First-principles data

formula, space group, case, functional, result, experimental value
hcp Cd, P63/mmc, at 8 GPa, WC, product of resistivity and electron mean free path in the ab plane 13.26 10⁻¹⁶ Ω m²; c-axis resistivity–mean free path product 9.511 10⁻¹⁶ Ω m², -
Ni₆BSi₂, P6̄2m, under biaxial strain of -0.8% in the (101̄0) plane, DFT (LDA), mean density of states in a window of roughly ±0.2 eV centred on E_F 0.428 states/eV per atom; energy relative to the unstrained structure 1.377 meV per atom; ⟨σ_∥⟩ (tension positive) -2.846 GPa, -
Na4PtPdC4, P-3m1, -, PET-OMat-S (machine-learned potential), polycrystalline shear modulus in the Voigt-Reuss-Hill approximation 22.70 GPa; E_VRH 58.95 GPa; C11 50.27 GPa; C12 20.42 GPa; C13 14.15 GPa; C33 371.7 GPa, -
PbGe5C2, P3m1, at 4 GPa, SevenNet-0 (machine-learned potential), average volume per atom 17.2 Å3/atom, -
h-BN, P6₃/mmc, applied [11̄00]–[112̄0] shear of +1.8%, HSE06@PBE, theoretical E_g 4.82 eV, "unstrained BN (hexagonal (α-BN), P63/mmc): band gap = 6.0 eV (approximate)"
HfGeSi2O8, Pmmm, -, DFT (PBE), orientationally averaged effective hole mass (harmonic average) 1.766 m_0, -
TiCuAl₂ intermetallic, Imm2, under uniaxial strain of +4.5% in the [010] direction, SevenNet-0 (machine-learned potential), energy relative to the unstrained structure 3.908 meV per atom; longitudinal stress in uniaxial tension (+) or compression (−) 1.939 GPa, -
wurtzite BeS, P63mc, -, DFT (PBE), polycrystalline shear modulus in the Voigt-Reuss-Hill approximation 65.23 GPa; E_VRH 158.5 GPa; C11 186.1 GPa; C12 52.99 GPa; C13 35.47 GPa, -
Ta₃WC₄ (tantalum tungsten carbide), C2/m, "C2/m ordering, 46% unlike pairs", DFT (LDA), average volume per atom 10.6 Å3/atom, -
BaSnO2, P4mm, -, DFT (LDA), polycrystalline shear modulus in the Voigt-Reuss-Hill approximation 34.27 GPa; E_VRH 88.81 GPa; C11 124.7 GPa; C12 92.12 GPa; C13 58.09 GPa, -
MgPbO2, P4/nmm, -, DFT (PBEsol), min. optical phonon freq. at Γ (imag. as negative) -91.62 cm-1; mean clamped-ion dielectric constant 4.441, -
CsH2AsO4, P21/m, +1% uniaxial strain along [100], DFT (PBE), theoretical lowest direct bandgap 3.865 eV, -